Computed values

A (1 1 0)-oriented surface of Pt$_2$CuZn [Fm$\bar{3}$m] (film thickness 4.2 Å) was studied in PBEsol, where its surface energy equals 1.75 J/m². A sheet of MoSeTe [P3m1] (2 layers) was studied in rVV10 (remark: doubtful), where its electron affinity equals 4.93 eV. A (1 1 0)-oriented surface of CaHF [F$\bar{4}$3m] (film thickness 9.5 Å) was studied in PBEsol, where its surface energy equals 0.61 J/m². Ge4SeS3 [R3m] was studied in rVV10, where its mean electron effective mass equals 0.34 electron masses. Within PBEsol, a (0001)-oriented surface of Ag$_3$Cd [P6$_3$/mmc] (film thickness 9.6 Å) (remark: doubtful) is found to have a density of states within about 0.2 eV of the Fermi level of 0.316 states/eV per atom. Within PBEsol+D3, a (11$\bar{2}$0)-oriented surface of InGaP$_2$ [P3m1] (film thickness 6.0 Å) is found to have a calculated smallest direct gap of 1.337 eV. In the lab, bulk Ga0.5In0.5P (alloy, F-43m) shows a band gap of 1.9 eV (298 K, direct, random alloy (disordered Ga/In)). Within PBEsol, a (110) film of CuCl (about 9 Å thick, with F for the outermost Cl) is found to have a mean distance to the nearest neighbour of 2.098 Å, a height between the outermost atoms of 6.161 Å and a distance from a replaced site to the nearest atom of the rest of the film of 1.926 Å. Within PBE, boron on the carbon site (BC) in rock salt TiC (1 out of 27) is found to have a lattice constant a of 4.340 Å, a mean distance from the doped site to its 6 nearest neighbours of 2.214 Å and a change in volume per atom of 0.420 %. Within PBE, a (11$\bar{2}$0)-oriented surface of GaAlSbBi [R3m] (film thickness 9.0 Å) is found to have a surface energy of 0.39 J/m². Within PBEsol, a (0 0 1)-oriented surface of Fe$_2$CoPd [Cmcm] (film thickness 8.1 Å) is found to have a work function of 4.82 eV. Sn3GeO8 [P2/m] was studied in SevenNet-l3i5 (machine-learned potential), where its volume equals 11.9 Å³ per atom. Within PBE, a (1 1 0)-oriented surface of Fe$_2$Ni [I4/mmm] (film thickness 7.0 Å) is found to have a surface energy of 2.34 J/m². Within RPBE, the (11-20) surface of In2NSb [R3m] (5.8 Å film) is found to have a density of states within about 0.2 eV of the Fermi level of 0.200 states/eV per atom. Hf$_2$Nb$_4$B$_5$ [C2] was studied in PBE, where its density of states within about 0.4 eV of the Fermi level equals 0.370 states/eV per atom. Iron on the nickel site (FeNi) in ilmenite-type NiTiO$_3$ (25% Fe-doped) was studied in HSE06 (remark: not the ground state; doubtful), where its calculated widest gap near the Fermi level equals 1.981 eV. Ga$_3$Al$_3$Sb$_3$BiAs$_2$ [Cm] was studied in PBE, where its mean distance from Bi to its 4 nearest neighbours equals 2.765 Å and its mean distance from As to its 4 nearest neighbours equals 2.530 Å. A (11$\bar{2}$0)-oriented surface of Ga$_3$AlAs$_4$ [P3m1] (film thickness 4.0 Å) was studied in PBEsol, where its electron affinity equals 3.79 eV. A (1 0 0)-oriented surface of Ca$_4$PSbO [I4mm] (film thickness 9.1 Å) was studied in PBEsol, where its electron affinity equals 2.33 eV. TlAgAl2F8 [I4/mmm] was studied in r²SCAN, where its hole mass (harmonic mean over directions) equals 1.241 m_e and its highest zone-centre vibration of the computed cell equals 700.6 cm⁻¹. Within MACE-MPA-0 (machine-learned potential), a neutral H interstitial in diamond cubic Si [Fd-3m] (32-atom cell, from the pure elements) is found to have a formation energy of 1.18 eV. Within PBE, Ga$_5$AlAs$_6$ [P3m1] is found to have a lattice constant a of 4.076 Å and a lattice constant c of 19.94 Å. Vanadium on the tungsten site in WMoSe$_4$ [P$\bar{6}$m2] (1 out of 4) was studied in rev-vdW-DF2, where its lattice constant a equals 3.310 Å, its lattice constant c equals 12.92 Å, its mean distance from the doped site to its 6 nearest neighbours equals 2.496 Å and its change in volume per atom equals -0.673 %. Within PBE, a neutral silicon vacancy (VSi) in ringwoodite (Mg$_2$SiO$_4$) (cell size N$_{atoms}$ = 56) is found to have a mean outward shift of the defect site's first shell of neighbours of 0.341 Å and a largest shift of a host atom of 0.341 Å. Within PBEsol, a (1 1 0)-oriented surface of Cr$_3$Si [Fm$\bar{3}$m] (film thickness 6.0 Å) (remark: doubtful) is found to have a density of states within about 0.2 eV of the Fermi level of 0.916 states/eV per atom, a spin polarisation near the Fermi level of 7.77 % and a largest spin moment on one atom of 1.642 μB. Within PBE, a (11$\bar{2}$0)-oriented surface of wurtzite ZnS [P6$_3$mc] (film thickness 7.7 Å) is found to have a mean distance to the nearest neighbour of 2.294 Å, a distance between the film's outermost nuclei of 6.025 Å and a shortest distance between two atoms of 2.266 Å. A neutral nitrogen vacancy (VN) in Ti$_4$C$_3$N [R$\bar{3}$m] (cell size N$_{atoms}$ = 32) was studied in PBE, where its mean outward shift of the defect site's first shell of neighbours equals 0.060 Å and its largest shift of a host atom equals 0.063 Å. SiGeC2O8 [P1] was studied in MACE-MPA-0 (machine-learned potential), where its shear modulus (Hill average) equals 30.74 GPa, its Young's modulus (Hill average) equals 78.39 GPa and its highest zone-centre vibration of the computed cell equals 1090 cm⁻¹. HfS$_3$ [P2$_1$/m] was studied in PBE+D3(BJ), where its volume equals 19.8 Å³ per atom. A (0 1 0)-oriented surface of CdCrTe$_2$ [R3m] (film thickness 4.5 Å) was studied in PBEsol, where its net magnetic moment equals 1.00 μB per atom. Within PBE+D3(BJ), a (10$\bar{1}$0)-oriented surface of wurtzite AlAs (film thickness 14.0 Å) (remark: doubtful: it includes the strain energy of another functional's geometry) is found to have a surface energy of 0.86 J/m². The (001) surface of In2WO6 [P42/mnm] (19.3 Å film) was studied in PBE, where its electron affinity equals 3.46 eV. Within PBEsol, Na$_2$ZrSe$_3$ [P$\bar{1}$] is found to have a mean electron effective mass of 0.86 electron masses.